Computed values

ZnO (space group P6_3mc) doped with 5.9×10²⁰ cm⁻³ of Sb replacing 1.39% of the Zn atoms, neutral dopants in a periodic supercell, lattice constants fixed at the undoped r2SCAN values, 3m site symmetry, without SOC by TASK on r2SCAN geometries (remark: not checked against measurements; another form is close in energy, and other methods may prefer it) => cell volume times rms matrix element of the dopant potential between conduction states separated by 0.40 Å⁻¹ and lying 0.54 eV from the band edge 180 eV Å³
gas-phase dissociative ionization e⁻ + RuEt → Ru + C2H5⁺ + 2 e⁻ by PBE0-D3(BJ)//ωB97X-D3(BJ) (remark: not checked against measurements; a species has a lower, rearranged form; an atom's spin-orbit lowering may be too small) => reaction threshold energy from thermochemistry at 0 K 10.22 eV
the gas-phase dissociation AlCl2(NEt2)⁺ → AlCl(NEt2) + Cl⁺ by ωB97M-V//ωB97X-D3(BJ) (remark: not checked against measurements) => dissociation energy at 0 K 10.13 eV
hydroxylated rutile SnO2(110), with 4.7 terminal OH and 4.7 bridging OH per nm² by HSE06 ΔSCF on r2SCAN+rVV10 geometries (remark: its lab check passed, but had no case like this; its calibration, in a metal, may not carry over) => Sn 3d5/2 core ionization energy at an interior site around 7 Å deep (from the vacuum level, calibrated to one experimental peak) 492.29 eV
the gas-phase dissociative electron attachment e⁻ + ClCO → CCl⁻ + O by CCSD(T)//ωB97X-D3(BJ) (remark: not checked against measurements) => reaction threshold energy from thermochemistry at 0 K 5.98 eV
wurtzite GaN, germanium on the gallium site, charge state +1, free-carrier scattering neglected, defect concentration 1 × 10²⁰ cm⁻³ by PBEsol (partly with r2SCAN force constants) + T-matrix and Boltzmann transport (remark: the same calculation in r2SCAN missed its lab check on dopants that give free carriers; the defect's scattering is probably a little low) => mean phonon-defect scattering rate τ⁻¹ at 1 THz from the force-constant perturbation VK alone 0.0032 ns⁻¹, mean phonon-defect scattering rate τ⁻¹ at 1.5 THz from the force-constant perturbation VK alone 0.018 ns⁻¹, mean phonon-defect scattering rate τ⁻¹ at 2 THz from the force-constant perturbation VK alone 0.061 ns⁻¹, mean phonon-defect scattering rate τ⁻¹ at 3 THz from the force-constant perturbation VK alone 0.39 ns⁻¹, mean phonon-defect scattering rate τ⁻¹ at 4 THz from the force-constant perturbation VK alone 2.1 ns⁻¹, mean phonon-defect scattering rate τ⁻¹ at 6 THz from the force-constant perturbation VK alone 9.4 ns⁻¹
cubic Cu (space group Fm-3m), F bound to a monovacancy, F coordinated by 12 Cu, vacancy formation energy included, F referenced to gas-phase F2 by r2SCAN+rVV10 on rescaled r2SCAN geometries (remark: not checked against measurements) => E_sol (no ZPE) -0.73 eV
clean platinum (111) surface, MoO2Cl2 adsorbed on a full inhibitor layer of butanethiol (bound by BuSH → C4H9S* + ½ H2; 5.4 per nm²), less one molecule per cell,, 1.67 nm² periodic slab, gas held at 10 Pa by transition-state theory on optB88-vdW//r2SCAN+rVV10 (remark: not checked against measurements; it binds more strongly between the inhibitors; rates may be too high at low temperature; the adsorbed precursor is ionized, so this holds only at about one per cell; with estimated vibrations) => log10(θ) at adsorption-desorption equilibrium for the intact molecule, 400 °C, reactions ignored -3.8
H-transfer step from adsorbed CH3CHCHCH2 to the Ir(211) surface, CH3CHCHCH2* → CH2CHCHCH2* + H* by harmonic transition-state theory on rev-vdW-DF2 (remark: this method missed its lab check on barriers) => decadic logarithm of the forward rate coefficient in s⁻¹ at 200 °C 9.9, decadic logarithm of the forward rate coefficient in s⁻¹ at 300 °C 10.4, decadic logarithm of the forward rate coefficient in s⁻¹ at 400 °C 10.7, base-10 logarithm of the per-site reverse rate constant in s⁻¹ at 300 °C and unit coverages 4.3
the reaction CH3O* → CH3* + O* on Co/Si-terminated CoSi(100) by rev-vdW-DF2 (remark: not checked against measurements) => reaction energy for separately adsorbed reactants and products -0.41 eV
trigonal Ta2N (space group P-31m), diffusion of interstitial oxygen by DFT-r2SCAN (remark: not checked against measurements) => migration energy for three-dimensional diffusion excluding zero-point energy 2.02 eV, ZPE-corrected migration barrier for 3D diffusion 2.03 eV
polar orthorhombic (Pca21) ZrO2 with Er on 6.25% of the cation sites and compensating vacancies on 1.56% of the O sites, (111) film at +2% biaxial strain, one quasi-random Zr30Er2O63 cell, single domain, axis 1 the long one and 3 along the polarization as counted from fluorite by r2SCAN+rVV10 (remark: not checked against measurements) => effective piezoelectric coefficient d33,f of a clamped film along the film normal 1.15 pm/V